Calculated properties

DFT-r2SCAN run on tetragonal Ba2Ag4InGe3 (P-4m2, no. 115) finished: heat of formation = -0.31 eV per atom
DFT-HSE06 run on In3GaP3As (P3m1) (remark: doubtful: it includes the strain energy of another functional's geometry) finished: heat of formation = -0.33 eV per atom
DFT (LDA) run on monoclinic SiO2 (C2/m, no. 12) finished: heat of formation = -3.09 eV per atom [lab value: SiO2 (cristobalite): formation enthalpy = -909.5 kJ/mol (298 K, marked uncertain)]
DFT-PBEsol run on cubic MgLa3O (Pm-3m, no. 221) finished: heat of formation = -1.25 eV per atom